- Y₈PdZn₂ [C2/m]: r2SCAN plasma energy 1.61 eV, square root of the mean-square Fermi velocity 2.07 ×10⁵ m/s, ρ_0λ product 43.1 ×10⁻¹⁶ Ω m², minimum plasma frequency 1.19 eV, Drude plasma energy (maximum over directions) 1.85 eV, ρλ product along the best axis 34.3 ×10⁻¹⁶ Ω m²
- Ba₃AgAl [P2₁/m]: r2SCAN plasma energy 1.39 eV, square root of the mean-square Fermi velocity 1.97 ×10⁵ m/s, ρ_0λ product 52.5 ×10⁻¹⁶ Ω m², minimum plasma frequency 1.05 eV, Drude plasma energy (maximum over directions) 1.71 eV, ρλ product along the best axis 36.1 ×10⁻¹⁶ Ω m²
- MoNiAsO [Pmmn]: r2SCAN plasma energy 3.21 eV, square root of the mean-square Fermi velocity 3.43 ×10⁵ m/s, ρ_0λ product 17.3 ×10⁻¹⁶ Ω m², minimum plasma frequency 2.03 eV, Drude plasma energy (maximum over directions) 4.35 eV, ρλ product along the best axis 9.69 ×10⁻¹⁶ Ω m²
- Sr5Zn3 [P4/mmm]: r2SCAN plasma energy 3.41 eV, square root of the mean-square Fermi velocity 5.00 ×10⁵ m/s, ρ_0λ product 24.0 ×10⁻¹⁶ Ω m², minimum plasma frequency 2.65 eV, Drude plasma energy (maximum over directions) 3.73 eV, ρλ product along the best axis 19.1 ×10⁻¹⁶ Ω m²
- SrCaZn [P4/nmm]: r2SCAN plasma energy 3.28 eV, square root of the mean-square Fermi velocity 4.89 ×10⁵ m/s, ρ_0λ product 25.2 ×10⁻¹⁶ Ω m², minimum plasma frequency 2.25 eV, Drude plasma energy (maximum over directions) 3.68 eV, ρλ product along the best axis 20.6 ×10⁻¹⁶ Ω m²
- Ba4IrPd [C2/c]: r2SCAN+rVV10 plasma energy 1.45 eV, square root of the mean-square Fermi velocity 2.54 ×10⁵ m/s, ρ_0λ product 66.5 ×10⁻¹⁶ Ω m², minimum plasma frequency 1.16 eV, Drude plasma energy (maximum over directions) 1.69 eV, ρλ product along the best axis 51.8 ×10⁻¹⁶ Ω m²
- Ba₈AuIn₂ [C2/m]: r2SCAN plasma energy 1.29 eV, square root of the mean-square Fermi velocity 2.12 ×10⁵ m/s, ρ_0λ product 65.9 ×10⁻¹⁶ Ω m², minimum plasma frequency 0.89 eV, Drude plasma energy (maximum over directions) 1.73 eV, ρλ product along the best axis 39.9 ×10⁻¹⁶ Ω m²
- Ba₈Au₄Zn [C2/m]: r2SCAN plasma energy 1.65 eV, square root of the mean-square Fermi velocity 2.42 ×10⁵ m/s, ρ_0λ product 47.4 ×10⁻¹⁶ Ω m², minimum plasma frequency 1.42 eV, Drude plasma energy (maximum over directions) 1.78 eV, ρλ product along the best axis 41.2 ×10⁻¹⁶ Ω m²
- Ca₈ZnAl₂ [C2/m]: r2SCAN plasma energy 0.89 eV, square root of the mean-square Fermi velocity 2.06 ×10⁵ m/s, ρ_0λ product 145 ×10⁻¹⁶ Ω m², minimum plasma frequency 0.62 eV, Drude plasma energy (maximum over directions) 1.04 eV, ρλ product along the best axis 107 ×10⁻¹⁶ Ω m²
- La4RhAu [P4/mcc]: r2SCAN plasma energy 2.58 eV, square root of the mean-square Fermi velocity 2.88 ×10⁵ m/s, ρ_0λ product 22.9 ×10⁻¹⁶ Ω m², minimum plasma frequency 2.56 eV, Drude plasma energy (maximum over directions) 2.62 eV, ρλ product along the best axis 21.7 ×10⁻¹⁶ Ω m²
- Ba3SiO [C2/m]: r2SCAN+rVV10 plasma energy 0.65 eV, square root of the mean-square Fermi velocity 1.73 ×10⁵ m/s, ρ_0λ product 211 ×10⁻¹⁶ Ω m², minimum plasma frequency 0.49 eV, Drude plasma energy (maximum over directions) 0.78 eV, ρλ product along the best axis 153 ×10⁻¹⁶ Ω m²
- Ca₅Al [C2/m]: r2SCAN plasma energy 2.41 eV, square root of the mean-square Fermi velocity 3.57 ×10⁵ m/s, ρ_0λ product 34.7 ×10⁻¹⁶ Ω m², minimum plasma frequency 1.83 eV, Drude plasma energy (maximum over directions) 3.05 eV, ρλ product along the best axis 27.3 ×10⁻¹⁶ Ω m²
- Sr₂Zn [C2/m]: r2SCAN plasma energy 2.69 eV, square root of the mean-square Fermi velocity 3.48 ×10⁵ m/s, ρ_0λ product 27.4 ×10⁻¹⁶ Ω m², minimum plasma frequency 2.29 eV, Drude plasma energy (maximum over directions) 2.87 eV, ρλ product along the best axis 23.7 ×10⁻¹⁶ Ω m²
- Y3AlO [Cmcm]: r2SCAN plasma energy 2.79 eV, square root of the mean-square Fermi velocity 3.81 ×10⁵ m/s, ρ_0λ product 26.0 ×10⁻¹⁶ Ω m², minimum plasma frequency 0.78 eV, Drude plasma energy (maximum over directions) 4.39 eV, ρλ product along the best axis 11.1 ×10⁻¹⁶ Ω m²
- Ti₈C₅ [R3̄m]: r2SCAN plasma energy 2.34 eV, square root of the mean-square Fermi velocity 2.20 ×10⁵ m/s, ρ_0λ product 22.6 ×10⁻¹⁶ Ω m², minimum plasma frequency 0.69 eV, Drude plasma energy (maximum over directions) 2.83 eV, ρλ product along the best axis 15.7 ×10⁻¹⁶ Ω m²
- BaLa₅ [P4/mmm]: r2SCAN plasma energy 2.28 eV, square root of the mean-square Fermi velocity 3.07 ×10⁵ m/s, ρ_0λ product 30.9 ×10⁻¹⁶ Ω m², minimum plasma frequency 0.98 eV, Drude plasma energy (maximum over directions) 2.70 eV, ρλ product along the best axis 22.4 ×10⁻¹⁶ Ω m²
- MnNiPd₆ [P4/mmm]: r2SCAN plasma energy 5.51 eV, square root of the mean-square Fermi velocity 4.43 ×10⁵ m/s, ρ_0λ product 9.58 ×10⁻¹⁶ Ω m², minimum plasma frequency 5.48 eV, Drude plasma energy (maximum over directions) 5.55 eV, ρλ product along the best axis 9.57 ×10⁻¹⁶ Ω m²
- CeFe₂H₆ [P6/mmm]: r2SCAN plasma energy 1.19 eV, square root of the mean-square Fermi velocity 2.13 ×10⁵ m/s, ρ_0λ product 82.3 ×10⁻¹⁶ Ω m², minimum plasma frequency 0.34 eV, Drude plasma energy (maximum over directions) 1.43 eV, ρλ product along the best axis 58.2 ×10⁻¹⁶ Ω m²